atomic Br adsorbed on Si0.5Ge0.5(100)-(2×1), with one H on each dimer atom, coverage 0.82 per nm² by ωB97M-V//r2SCAN+rVV10 (remark: not checked against measurements; one random arrangement of the alloy; a bond of the surface opens) -> adsorbate binding energy Eb (more negative = stronger binding) -1.53 eV, adsorption energy per half Br2 molecule consumed, free Br2 as reference -0.52 eV
SF6 on the fully Si–OH terminated 4H-SiC(0001) surface, coverage 1.02 per nm², intact by HSE06-D3//r2SCAN+rVV10 (remark: not checked against measurements; an idealized termination) -> adsorbate binding energy Eb (more negative = stronger binding) -0.20 eV
SiMe3Cl adsorbed on hydroxylated monoclinic HfO2(-111), with 2.3 terminal OH, 2.3 bridging OH and 2.3 H2O per nm², coverage 0.76 per nm², intact by RPA@PBEsol//r2SCAN+rVV10 (remark: not checked against measurements) -> adsorbate binding energy Eb (more negative = stronger binding) -0.48 eV
HNMe2 adsorbed on Co(0001), with a full layer of H in fcc hollows, coverage 1.19 per nm², intact by rev-vdW-DF2 (remark: not checked against measurements; at best metastable, as a reacted form is lower in r2SCAN+rVV10) -> adsorbate binding energy Eb (more negative = stronger binding) -0.44 eV